Simulation summary

According to r2SCAN+rVV10, non-polar orthorhombic HfO2 (space group Pbcn) co-doped with 3.12 cat.% Gd and 3.12 cat.% Ta (zero stress, one Hf30GdTaO64 special quasirandom structure (SQS)) (remark: not checked against measurements) has a shortest pseudocubic lattice parameter of 4.916 Å, an intermediate-length cell edge in the pseudocubic setting of 5.207 Å and a long-axis lattice parameter of the pseudocubic cell of 5.711 Å.
At the transition-state theory on r2SCAN+rVV10 level, the etch step (*Si)3SiH + HF(g) + HF(g) → (*Si)3SiF + HF(g) + H2(g) (HF replacing H, with a second HF as the proton's relay) on mono-H-terminated Si(111), one H per top-layer Si (cell area 1.15 nm²) (remark: this method missed its lab check on barriers) shows a lg(k/s⁻¹) at 25 °C, reactant already adsorbed of -7.8, a lg(k/s⁻¹) at 250 °C, reactant already adsorbed of 0.2 and a lg(k/s⁻¹) at 600 °C, reactant already adsorbed of 4.4.
At the r²SCAN level, N on O's site in amorphous InGaZnO4 of low density (4.75 g/cm³) (at an O site originally bonded to Ga at 1.83 Å, Ga at 1.85 Å, Zn at 1.90 Å) (remark: a learned potential made the glass; not checked against measurements, and a related check on crystals missed; a single hole may be bound too weakly; one site in one model; includes a lasting rearrangement of the glass; in a larger cell the conduction band may take its electrons) shows an effective Hubbard correlation energy U of the defect of 1.22 eV.
According to r2SCAN+rVV10, Sr-substituted polar orthorhombic HfO2 with Sr on 3.12% of cation sites and 1.56% of the O sites vacant to compensate it ((111) film, +1% biaxial strain, one Hf31SrO63 SQS, lowest-barrier unconstrained switching path found, 32 f.u.) (remark: not checked against measurements) has a ferroelectric switching barrier of 52.1 meV per formula unit.
At the transition-state theory on optB88-vdW//r2SCAN+rVV10 level, the reaction Ru(EtCp)2 → C14H17Ru* + H* (by C-H scission; Ru(EtCp)2 = bis(ethylcyclopentadienyl)ruthenium) at a full inhibitor layer of bis(dimethylamino)dimethylsilane (bound by SiMe2(NMe2)2 → SiC6H17N2* + ½ H2; 2.0 per nm²), less one molecule per cell, on bare (110) face of molybdenum (10 Pa gas pressure, 1.54 nm² cell) (remark: not checked against measurements; an unconfirmed saddle; the inhibitors move aside, over an unknown barrier; with estimated vibrations) shows a log kb (base 10, backward reaction, s⁻¹) at 250 °C of 10.4 and a log10 of the probability of reaction per gas-surface collision at 250 °C of 0.0.
At the PBE0-D3(BJ)//ωB97X-D3(BJ) level, the gas-phase reaction Al(CH3CH(CH3)O)(CH3)2 + Si(NH2)4 → Al(NHSi(NH2)3)(CH3)2 + CH3CH(CH3)OH (second reactant: a molecular model of an amino group; surface modeled: silicon nitride) (remark: not checked against measurements; the saddle lies below the separated products) shows an enthalpic barrier at 298 K from infinitely separated reactants along the singlet reaction path of -42.8 kJ/mol.
According to r2SCAN ΔSCF on r2SCAN+rVV10 geometries, a Si atom (bonded to O and 3 C) of intact adsorbed SiMe3(OEt) on bare Ru(0001) (coverage 0.99 per nm²) (remark: its lab check passed, but had no case like this; at best metastable, as a reacted form is lower; the hole is probably overscreened in this small cell) has a Si 2p3/2 core-level binding energy (CLBE, Fermi-level reference, aligned to one measured peak) of 101.35 eV.
At the RPBE//rev-vdW-DF2 level, the dissociation of adsorbed WO2F2 into adsorbed WO2F and F on W(110) shows a barrier height from the adsorbed reactant to the transition state of 0.73 eV and an ETS − E(gas-phase reactant) of -1.51 eV.
According to B3LYP-D4/C-PCM, the first intermediate in the aqueous cleavage of the Si-O bond of Si((CH2)3NH2)(OH)2-OSiH3 (a cluster model of a low-k film or a silane's monolayer) by water (3 further explicit waters, in pure water, associative path; at this point: adduct) has a Si–O_LG distance (LG: leaving group) of 1.729 Å.
At the r²SCAN level, Pt at the Cu(111)/Ru(0001) coincidence interface (substituting on the most open Cu site, one solute atom per 0.72 nm², matched at 13:12 surface cells, rotated by 16.1°, Ru strained by -2.7% and -2.7%) (remark: not checked against measurements; an idealized interface, with no sites tried inside the Ru) shows a segregation energy relative to a substitutional site in bulk Cu (negative = favorable segregation) of 0.14 eV.
At the RPBE//r2SCAN+rVV10 level, the reaction Ni(CH3)* + Cl* + CH4(g) → Ni(CH3)2* + HCl(g) at the added Ni atom (originally bonded to 4 Cl) on NiCl2(10-14) with one added NiCl2 unit (cell area 1.44 nm²) (remark: not checked against measurements; another spin state is close in energy) shows an energy of reaction for ligand uptake of 1.21 eV.
At the ωB97M-V//ωB97X-D3(BJ) level, CO neutral loss (Rh(CO)2(NO)⁻ → Rh(CO)(NO)⁻, gas phase) (remark: not checked against measurements; spin-contaminated) shows an energy of dissociation at 0 K of 1.76 eV.
According to PBEsol on r2SCAN+rVV10 geometries, a freestanding (011)-oriented ZrO2 thin film 10 cation layers thick, cut from the ferroelectric orthorhombic Pca2_1 phase (bulk polarization along c, pristine surfaces, named by the polarization of the unrelaxed slab) (remark: not checked against measurements) has an E_rel of the parent crystal (reference: bulk monoclinic P21/c) of 52.3 meV per cation.
At the ωB97M-V/SMD//B3LYP-D4 with no outer waters level, the aqueous conversion of [Ni(NO3)2(H2O)4] (octahedral, triplet, ligand bound by 2 O) to [Ni(NO3)2(H2O)3] (octahedral, triplet, ligand bound by 3 O) (balanced by liquid water; ligand, in any protonation state: nitrate) (remark: not checked against measurements) shows a standard Gibbs energy change at 25 °C of 3.8 kJ/mol.
According to PBEsol on HSE06 geometries, the mean line of the regular Si atoms inside the Si0.75Ge0.25 in a stack of SiO2 on Si0.75Ge0.25(110) strained to Si (remark: one small model of the interface; the frozen core made Si's shifts 12% too large in test molecules) has a standard deviation of the initial-state Si 2p core-level shift across atoms of 0.06 eV.
At the optB88-vdW//rev-vdW-DF2 level, *AlH2(CH3) → *AlH2 + *CH3 on the Al-terminated (100) facet of RuAl (remark: the same calculation in rev-vdW-DF2 missed its lab check) shows a barrier height from the adsorbed reactant to the transition state of 1.20 eV and an ETS − E(gas-phase reactant) of -1.20 eV.